Computed values

compound; symmetry; system; theory; remark; result
glassy InGaZnO4; -; "17 O atoms (those within 4 Å of the defect) at an O vacancy holding two H (charge 0; as two H on metals; the missing O was bonded to 1 In, 1 Ga and 1 Zn; nearest metals Ga at 1.8 Å, Zn at 2.2 Å, In at 2.3 Å, Zn at 2.8 Å and Ga at 3.6 Å)"; r²SCAN; "not checked against measurements; a learned potential made the glass; includes a lasting rearrangement of the glass"; average initial-state O 1s BE shift vs. the same atoms in the defect-free cell -0.07 eV
aqueous conversion of [Zr(C2H3O2)(OH)4(H2O)]⁻ (distorted octahedral, singlet, ligand bound by 1 carboxyl O) to [Zr(C2H3O2)(OH)4]⁻ (octahedral, singlet, ligand bound by 2 carboxyl O); -; "balanced by liquid water; ligand, in any protonation state: acetate"; r2SCAN-D4/SMD//B3LYP-D4 with no outer waters; not checked against measurements; change in standard Gibbs free energy at 25 °C 4.2 kJ/mol
gas-phase reaction PCl2(NiPr2) → PCl2 + NiPr2; -; -; PBE0-D3(BJ); not checked against measurements; "BDE_298 287.3 kJ/mol; reaction entropy at 298 K and 1 bar 202 J/(mol K)"
alpha-Al2O3; R-3c, No. 167; C-C pair (CO–CO), charge +2, atom: C with 1 C at 1.25 Å and 2 Al at 2.06 to 2.19 Å, part of the defect; r2SCAN ΔSCF; such values missed their lab check; C 1s BE shift due to initial-state effects, relative to the C-on-Al defect at q = +1 -4.97 eV
reaction HF* → F* + H* on Si/Ti-terminated C54-TiSi2(131) (axes a < b < c); -; -; r2SCAN+rVV10//rev-vdW-DF2; not checked against measurements; ΔE_rxn (species adsorbed separately) -1.42 eV
SiOCH model surface of methylated a-SiO2 (2.8 Si-CH3/nm², 1.4 OH/nm²); -; "reaction [CHO2]* + Ru(EtCp)2 → EtCp* + [CHO2]Ru(EtCp) (Ru(EtCp)2 = bis(ethylcyclopentadienyl)ruthenium) at a full inhibitor layer of HCOOH (bound by HCOOH + OH* → CHO2* + H2O; 1.4 per nm²), less one molecule per cell,, 1.45 nm² periodic slab, gas held at 10 Pa"; transition-state theory on ωB97M-V//r2SCAN+rVV10; "not checked against measurements; from a constrained structure, not a true saddle; one patch of a glass that a learned potential made; the slab may have a lower form; with estimated vibrations"; log10 of the first-order rate constant for reaction of the adsorbed species, in s⁻¹, at 250 °C -22.3
Mo(111): cyclo[C(CH2CH3)CH2CH2CH2CH2CH2]* → cyclo[C(CH2CH3)CH2CH2CH2CH2CH]* + H*; -; -; harmonic transition-state theory on rev-vdW-DF2; this method missed its lab check on barriers; "log10(kf/s⁻¹) at 200 °C 10.9; log10(kf/s⁻¹) at 300 °C 11.2; log10(kf/s⁻¹) at 400 °C 11.4; log10 of the reverse rate coefficient in s⁻¹ per surface site at 300 °C, for unit coverages of the reacting species 5.9"
Si; -; Ga-Te pair (GaSi–TeSi), charge +1, atom: Si with 3 Si at 2.34 to 2.35 Å and 1 Te at 2.60 Å, 2.6 Å from the defect; r2SCAN ΔSCF; "such values missed their lab check; one k-point can split like atoms by about 0.3 eV; the frozen core may make Si's shifts 10 to 20% too large"; "ΔEB(Si 2p) relative to the perfect crystal 0.96 eV; initial-state Si 2p binding-energy shift with respect to the pristine crystal 1.01 eV; screening contribution to the Si 2p binding-energy shift with respect to the pristine crystal -0.05 eV"
the gas-phase dissociative ionization e⁻ + SiF(OSiH3) → Si(OSiH3) + F⁺ + 2 e⁻; -; -; PBE0-D3(BJ)//ωB97X-D3(BJ); not checked against measurements; Eth (thermochemical, 0 K) 23.77 eV
rubidium copper sulfide RbCu4S3; P4/mmm, No. 123; after r2SCAN structural relaxation; r2SCAN+SOC + Boltzmann transport with a constant mean free path; not checked against measurements; "relative resistivity change in a transverse magnetic field (orbital effect, averaged over three axes, B times mean free path of 100 T nm) 0.60 %; relative resistivity change in a transverse magnetic field (orbital effect, averaged over three axes, B times mean free path of 1000 T nm) 24 %; longitudinal orbital MR ratio [ρ(B) − ρ(0)]/ρ(0) at Bℓ = 100 T nm, three-axis mean 0.10 %; longitudinal orbital MR ratio [ρ(B) − ρ(0)]/ρ(0) at Bℓ = 1000 T nm, three-axis mean 1.8 %"
Cl atom elimination from WSCl4 upon gas-phase electron capture to leave the WSCl3⁻ anion; -; -; ωB97M-V//ωB97X-D3(BJ); not checked against measurements; Eth (thermochemical, 0 K) 0.13 eV
Al-Sc compound Al3Sc; Pm-3m, No. 221; Sc vacancy (VSc); RPBE + dilute-defect thermodynamics; the same calculation in r2SCAN missed its lab check on diffusion in compounds; "effective defect formation energy E_f,eff from the local Arrhenius slope of concentration at 300 °C, stoichiometric compound 1.08 eV; E_f^eff (300 °C, 0.2 at.% excess Al) -0.02 eV; E_f^eff (300 °C, 0.2 at.% excess Sc) 2.22 eV"
a free-standing (011) film of 8 cation layers cut from monoclinic (P21/c) HfO2; -; with 5 H2O taken up on each face per 37 Å² cell; r2SCAN+rVV10; not checked against measurements; "cation layer 1–2 spacing (surface layer = 1, avg. of both sides) 1.581 Å; cation layer 2–3 spacing (surface layer = 1, avg. of both sides) 2.114 Å; cation layer 3–4 spacing (surface layer = 1, avg. of both sides) 1.557 Å; cation layer 4–5 spacing (surface layer = 1, avg. of both sides) 2.130 Å"
ZnO(10-10)-supported Ag_3 (clean surface, wurtzite phase); -; lowest-energy geometry found, no chemical reaction with the support; rev-vdW-DF2; the same calculation in r2SCAN+rVV10 missed its lab check; "Eb/n relative to isolated adatoms (positive = attractive) 0.67 eV; dissociation energy for loss of one atom as an isolated adatom 0.56 eV; formation energy per atom with respect to bulk metal 0.95 eV; binding energy per atom relative to free atoms (positive = bound) 1.82 eV"
pseudomorphic Al0.25Ga0.75N layer on a GaN(0001) substrate; -; "N atom (bonded to 1 Al at 1.91 Å and 3 Ga at 1.95 Å; 5.1 Å from the defect's centre; 4.2 Å into the Al0.25Ga0.75N from the interface at the N face (000-1) of GaN) at an N vacancy (charge +1; 0.9 Å into the GaN from the interface at the N face (000-1) of GaN) in a stack"; HSE; "one small model of the interface; the alloy is an ordered stand-in"; nitrogen partial atomic charge (IAO scheme, ground state) -0.91 e
a free-standing (111) film of 5 cation layers cut from cubic (Fm-3m) ZrO2; -; at -3% biaxial strain, bare, held to its symmetry; PBEsol on r2SCAN+rVV10 geometries; "not checked against measurements; keeps its phase only while its symmetry is held"; "E_surf (mean of both faces, relative to the equally strained crystal) 0.75 J m-2; excess energy over the strain-free bulk monoclinic polymorph (P21/c) 387.3 meV per cation; size of the vacuum-level shift from one face to the other 0.00 eV"
Ru; P63/mmc; kink in the close-packed steps (A and B in turn) on the (0001) surface, unreconstructed, from the vicinal (-1 3 -2 18) surface with kinks 6.7 Å apart and terraces 8.4 Å wide, mean of the A and B steps, mean over the Ru atoms with 9 neighbours within 3.15 Å; GGA-PBEsol; -; "outward displacement from the bulk position normal to the vicinal surface -0.08 Å; average relative bond-length change Δd/d_bulk -1.4 %; centroid of the occupied d-projected DOS with respect to EF -2.84 eV"
loss of one F atom from adsorbed SiFN(CH3)2 to the Ni/Si-terminated NiSi(111) surface, leaving SiN(CH3)2* and F*; -; -; optB88-vdW//rev-vdW-DF2; "not checked against measurements; the surface itself rearranges"; ΔE_rxn (species adsorbed separately) -0.16 eV
t-phase Hf0.5Zr0.5O2 (P42/nmc) with 6.25% Sc (cation-site basis) and 1.56% compensating O vacancies (O-site basis); -; in-plane lattice fixed to the polar phase's (111) plane at 0% biaxial strain, most stable orientation of this phase, one Hf15Zr15Sc2O63 special quasirandom structure; DFT-LDA; not checked against measurements; "min(apc, bpc, cpc) 5.014 Å; bpc (apc ≤ bpc ≤ cpc) 5.015 Å; longest pseudocubic lattice parameter 5.104 Å"
reaction Al(C2H5)3* → Al(C2H5)2* + C2H5* on Al-terminated RuAl(100) precovered with 4.7 C2H5 per nm²; -; slab cell with a surface area of 1.07 nm²; optB88-vdW//rev-vdW-DF2; "the same calculation in rev-vdW-DF2 missed its lab check on clean surfaces' barriers; the barrier may be too high, as the path starts above the reactants' lowest state; the layer rearranges into a higher form than its reference, and a lower one may exist; it binds differently on the clean surface"; ΔEa,app (covered − clean), with gas-phase reference states 1.70 eV
SiCl3F(ads) on IrSi(011) (b < a < c setting) with outermost Si layer; -; -; rev-vdW-DF2; this method missed its lab check; "ΔE_ads (negative for stable adsorption) -0.42 eV; formation energy ΔEf with respect to gaseous HF, SiH4, HCl and H2 -4.06 eV"
the gas-phase reaction Al(CH2CHCH2)(N(CH3)2)2 → Al(CH2CHCH)(N(CH3)2) + HN(CH3)2; -; -; optB88-vdW//PBE0-D3(BJ); "the same calculation in ωB97M-V missed its lab check on main-group barriers; the saddle lies below the separated products"; one-step enthalpy of activation, 298 K 143.6 kJ/mol
a-InGaZnO (In:Ga:Zn = 1:3:2); -; "Ga atom (bonded to 5 O; 3.86 Å from the defect) at interstitial H (charge -1; as a hydroxyl; nearest metals Zn at 2.4 Å, Zn at 2.5 Å, Zn at 2.8 Å, In at 2.9 Å and Ga at 2.9 Å)"; LAK on r2SCAN geometries; "such values missed their lab check; a learned potential made the glass; metals trap two of the electrons, and in HSE06 such forms are almost never as stable as charge +1"; C_Q(⁷¹Ga) -12.9 MHz
methylated silica glass (SiCOH) with three Si atoms for every two methyl groups (simulation cell Si27C18O45H54); -; one CH4 molecule, bottleneck of one cell, d(center–nearest atom) = 1.77 Å in the unperturbed host, guest–host d_min = 2.15 Å for H···H; r2SCAN on r2SCAN+rVV10 geometries; "not checked against measurements; the glass is a bond-switching model; the gas only turns or shifts at the saddle; one of the path's saddles is unconfirmed, so the barrier may be too low; a lower path may be missing; the top is approximate, as no saddle converged"; "ETS − E_gas for permeation (TS: highest point of the easiest path through the glass, gas: free-gas reference state) 0.35 eV; diffusion energy barrier ΔE_diff (top of the easiest pathway through the glass, with the lowest-energy site as zero) 0.37 eV"
supported Ag_3 cluster on bare c-TaN(100) with a distorted substrate; -; non-reacted adsorption configuration; GGA-PBEsol; "the same calculation in r2SCAN+rVV10 missed its lab check; a soft, vacancy-free slab, unlike the real crystal"; energy of the heaped or upright form less the flat-lying form 0.66 eV
arsenic-doped 2H-MoSe2 (P63/mmc) at a doping level of 6.7×10²⁰ atoms/cm³ (2.08% Se-site substitution); -; bulk layered material, ordered neutral dopants, lattice constants fixed at pristine r2SCAN+rVV10 values, SOC neglected; LAK on r2SCAN+rVV10 geometries; "the same calculation in HSE06 missed its lab check; the sampled k-points may miss some valleys"; "hole Drude effective mass 1.03 m₀; unscreened plasma energy ħω_p 0.949 eV"
B2 ScAl; Pm-3m; -; rev-vdW-DF2; -; "maximum phonon frequency without LO-TO splitting 340 cm^-1; zero-point vibrational energy (ZPVE) 0.040 eV/atom; molar vibrational entropy at 298 K (per mole of formula units) 55.0 J/(mol K)"
decomposition of surface-bound ZnCl2 to surface-bound ZnCl and Cl on Rh(111) with 11.9 coadsorbed Zn atoms per nm²; -; slab cell with a surface area of 1.01 nm²; r2SCAN+rVV10//rev-vdW-DF2; "the same calculation in rev-vdW-DF2 missed its lab check on clean surfaces' barriers; the surface itself rearranges; an adsorbed state may be short-lived; the slab's lower magnetic state isn't used; the top lies below the separated reactants or products"; activation energy (Ea) relative to the adsorbed reactant state 0.01 eV
hydrogenated amorphous silicon nitride (a-SiN:H, 20 at.% H, Si44N62H26 supercell); -; reaction Si-H + CH3OH → Si-OCH3 + H2 of one molecule with one Si-H bond, r(Si–H) = 1.49 Å, one bond selected for low E_product, attacked Si CN = 1 (H) + 3 (N), leaving H CN = 1 (Si); transition-state theory on r2SCAN+rVV10; "not checked against measurements; the glass is a bond-switching model; no tunnelling or back reaction"; log10 of the pre-exponential factor in s⁻¹ at 900 °C, including the zero-point contribution 12.1
clean W(110); -; "reaction C5H7O2* + H2 → Hacac + H* at a full inhibitor layer of acetylacetone (enol) (bound by Hacac → C5H7O2* + ½ H2; 2.7 per nm²), in-plane cell area 1.48 nm²"; r2SCAN+rVV10; this method missed its lab check on layers' densities and losses; "activation barrier from the adsorbed state 0.48 eV; ΔE‡ relative to the separated reactants 0.43 eV; largest barrier from a minimum on the path itself 1.67 eV; reaction energy to the adsorbed products, relative to the separated reactants -0.29 eV; overall reaction energy, separated reactants to separated products 2.28 eV; product desorption energy 2.57 eV"
Ir(111): cyclo[CCH(O)CH2CH2CCHCH2CH2]* → cyclo[CCH(O)CH2CH2CCHCH2CH]* + H*; -; -; r2SCAN+rVV10//rev-vdW-DF2; the same calculation in rev-vdW-DF2 missed its lab check; activation energy (Ea) relative to the adsorbed reactant state 0.15 eV
Si2H5⁺ + SiH3⁻ channel in the electron-impact ion-pair dissociation of gas-phase Si3H8; -; -; ωB97M-V//ωB97X-D3(BJ); not checked against measurements; Eth (thermochemical, 0 K) 9.29 eV